## LaFe2Ge (space group P63/mmc)
PBEsol results
density of states within about 0.2 eV of the Fermi level: 0.647 states/eV per atom
spin polarisation near the Fermi level: 7.12 %
largest spin moment on one atom: 1.391 μB
magnetocrystalline anisotropy (positive for an easy axis): 0.096 meV/atom
magnetocrystalline anisotropy per volume (positive for an easy axis): 0.838 MJ/m³
orbital moment of the most magnetic element: 0.023 μB

## tetragonal Cs₂FGaH₄ (space group P4/mmm)
SevenNet-0 (machine-learned potential) results
lowest optical phonon at the zone centre (negative if imaginary): -291.6 cm⁻¹

## tetragonal tungsten carbide (space group I4₁/amd)
RPA@r²SCAN results
energy of formation: 0.4 eV per atom
lab value: WC (α, P-6m2): formation enthalpy -0.21 eV/atom (298.15 K)

## orthorhombic F₂TeZr (space group Pmmn)
HSE06 results
calculated smallest direct gap: 1.107 eV
median energy of the optical transitions: 4.106 eV

## rhombohedral CdF₆Ni (space group R3̄), under uniaxial strain of -2% in the [0001] direction
r2SCAN results
calculated smallest direct gap: 2.041 eV

## rhombohedral Al₂BaBi₂O₇ (space group R32), under uniaxial strain of -1% in the [0001] direction
HSE06 results
calculated smallest direct gap: 4.761 eV
energy relative to the unstrained cell: 0.541 meV/atom
uniaxial stress, positive in tension: -0.770 GPa

## orthorhombic SiZr₃ (space group Pmmn)
PBEsol results
volume: 19 Å³ per atom

## orthorhombic selenium dioxide (space group Pmc2₁), (100)-plane biaxial strain: +1.5%
r²SCAN+D4 results
onset of strong absorption (10 per μm): 4.603 eV
reflectance at 589 nm: 11.91 %
refractive index at 589 nm: 2.054
extinction coefficient at 589 nm: 0.000
refractive index at 193 nm: 2.131
extinction coefficient at 193 nm: 1.236
lab value: unstrained SeO2 (P42/mbc): refractive index 1.76 (at 589 nm)

## monoclinic Cd₃SSnTe₃ (space group Cm), same cell size and shape as Pb₃SnTe₃S
r2SCAN results
mean distance to the nearest neighbour: 2.753 Å
mean distance from the Cd site to its 6 nearest neighbours: 3.211 Å

## tetragonal GeNi₂SiSr (space group I4mm)
PBEsol+DMFT results
calculated band gap: 0.0 eV

## TiTa2Mo (space group F-43m)
LDA results
calculated band gap: 0.0 eV

## orthorhombic ordered Hg₀.₄Cd₀.₆S₀.₆Se₀.₄ (space group Imm2)
MACE-MPA-0 (machine-learned potential) results
remark: without LO-TO splitting
top optical phonon: 247 cm⁻¹

## tetragonal BiCeTe (space group P4/nmm), (100)-plane biaxial strain: -1.5%
MACE-MPA-0 (machine-learned potential) results
volume: 31 Å³ per atom

## InAlPBi (space group P3m1)
r2SCAN results
calculated band gap: 0.0 eV

## orthorhombic Au₄InY (space group Cmmm)
PBEsol results
volume: 20 Å³ per atom

## chalcopyrite CuTe₂Tl
HSE06 results
density of states within about 0.2 eV of the Fermi level: 0.015 states/eV per atom